Calculated properties

La₆PtTe₂ in P-62m was studied in r²SCAN+rVV10, where its ρ equals 7.68 g/cc.
Within DFT-r2SCAN, N₅Nb₅O₁₄Sr₁₀ in C2/m is found to have a ρ of 5.28 g/cc.
Bi₂Mg in Cmcm was studied in r²SCAN+rVV10, where its ρ equals 8.76 g/cc.
Within r²SCAN+U, BaLaMnO₆Sn in Cm is found to have a ρ of 6.81 g/cc.
Within DFT-r2SCAN, Cu₂GaS₄Sb in Pmn2₁ is found to have a ρ of 4.47 g/cc.
Within DFT-r2SCAN, CeFeGe₃ in I4mm is found to have a ρ of 7.40 g/cc.
BaF₁₁Nb₂ in Ibam was studied in DFT-r2SCAN, where its ρ equals 3.74 g/cc.
Within r²SCAN+rVV10, F₂KO₂ in C2/m is found to have a ρ of 2.27 g/cc.
Ca₂FeO₄ in Pbam was studied in r²SCAN+U, where its ρ equals 3.97 g/cc.
B₂Mn₅SiW₂ in P4/mbm was studied in DFT-r2SCAN, where its ρ equals 10.8 g/cc.
IO₅Rb₃ in Cmcm was studied in DFT-r2SCAN (remark: elastically unstable), where its ρ equals 4.40 g/cc.
Within DFT-r2SCAN, Ti3Mo2 in I4/mmm (remark: elastically unstable) is found to have a ρ of 6.87 g/cc.